{"formula": "perovskite KTaO3", "case": "(001) film at +2% biaxial strain, space group Amm2, pseudocubic axes a ≤ b", "xc": "DFT-LDA", "remark": "not checked against measurements", "site-averaged Ta polar displacement δa [angstrom]": 0.090, "mean Ta polar displacement along the b axis [angstrom]": 0.090, "average Ta polar off-centering along c [angstrom]": 0.000}